Calculated properties

Compound & Symmetry & System & Method & Remark & Result \\
\hline
Mn$_6$Nb$_2$SnTi$_4$ & R$\bar{3}$m, rhombohedral & - & r2SCAN & - & largest site-resolved magnetic moment 2.92 μB; volume magnetization μ$_{0M}$ 0.13 T; magnitude of the spin polarization at the Fermi level 6 % \\
GaO$_6$SbTi & P$\bar{4}$2$_1$m, tetragonal & - & r²SCANh & - & calculated VBM–CBM gap 3.87 eV \\
Ni$_4$Pd & Cm, monoclinic & (31$\bar{3}$)-oriented surface & r²SCAN+rVV10 & - & γ$_{surf}$ 2.19 J/m² \\
CuFeGe$_2$Y & P2$_1$/m, monoclinic & (10$\bar{2}$)-oriented surface & PBEsol & - & γ$_{surf}$ 1.47 J/m² \\
Au2Al3Si5 & Cmcm & - & r2SCAN & - & magnetic moment per atom 0.00 μB per atom \\
Pt$_3$SiY$_2$ & P2$_1$/c, monoclinic & - & r2SCAN & - & density 11.38 g/cm^3; energy above the lowest-energy combination of other phases 30 meV atom⁻¹; crystal binding energy relative to isolated atoms 6.26 eV per atom; DOS at the Fermi level 0.34 per eV per atom \\
C$_{21}$N & P$\bar{1}$, triclinic & non-spin-polarized & r²SCAN+rVV10 & - & density 2.33 g/cm^3; crystal binding energy relative to isolated atoms 7.54 eV per atom \\
Ga$_3$LuO$_6$ & Pbca, orthorhombic & - & r2SCAN & - & magnetic moment per atom 0.00 μB per atom \\
Na2LiMnAs2 & Ibam & - & r2SCAN & - & G-modulus 20 GPa; Young's modulus 51 GPa \\
Fe2GaB2 & I41/amd & - & r2SCAN & - & average volume per atom 9.1 Å^3/atom \\
RuTaO5 & C2 & - & r²SCAN+rVV10 & - & largest site-resolved magnetic moment 1.13 μB; volume magnetization μ$_{0M}$ 0.00 T \\
SrSc2O2 & P1 & no spin & r2SCAN & - & average volume per atom 21.4 Å^3/atom \\
Mo$_4$Re$_2$Se$_8$Ti & P$\bar{1}$, triclinic & - & r2SCAN & - & largest site-resolved magnetic moment 1.25 μB; volume magnetization μ$_{0M}$ 0.00 T; magnetic energy difference ΔE = E$_{other}$ − E$_{FM}$ (lowest-energy other order) -10 meV per magnetic atom \\
Zn2SiO4 & P4122 & - & r2SCAN & - & magnetic moment per atom 0.00 μB per atom \\
Ba2TaMoO6 & Fm-3m & - & r2SCAN & - & E$_f$ -2.99 eV per atom \\
Y4CoSi2 & Pm & - & r2SCAN & - & average volume per atom 23.2 Å^3/atom \\
N$_3$Nb$_2$ & Pnma, orthorhombic & - & HSE06 & - & calculated VBM–CBM gap 0.00 eV \\
CoRhSi & Cmcm, orthorhombic & - & r2SCAN & - & bulk modulus B$_0$ 225 GPa \\
Co$_4$LiMn$_5$N$_{20}$Si$_{10}$ & I$\bar{4}$, tetragonal & double counting: following, kelvin: 600 & r²SCAN+DMFT at 600 K & - & magnetic-ion character at the poorer band edge in DMFT, set to 0 if gapless or if a wide band determines the gap 0.00 % \\
O$_6$Os$_2$Pb & P$\bar{3}$1m, trigonal & - & HSE06 & - & calculated VBM–CBM gap 2.20 eV \\
Co$_2$HMnO$_6$ & Cm, monoclinic & - & r2SCAN & the magnetic order is undecided & largest site-resolved magnetic moment 2.46 μB; volume magnetization μ$_{0M}$ 0.28 T; magnetic energy difference ΔE = E$_{other}$ − E$_{FM}$ (lowest-energy other order) 1 meV per magnetic atom \\
Fe$_4$Nb$_2$NiZr & R3m, rhombohedral & (10$\bar{1}$1)-oriented surface & r2SCAN & - & γ$_{surf}$ 2.46 J/m² \\
AsB$_2$P & I$\bar{4}$2d, tetragonal & - & r2SCAN & - & density 4.19 g/cm^3; energy above the lowest-energy combination of other phases 17 meV atom⁻¹; crystal binding energy relative to isolated atoms 4.95 eV per atom \\
AuMnNbSiSn & C2/m, monoclinic & - & r2SCAN & the magnetic order is undecided & magnetic moment per atom 0.46 μB per atom \\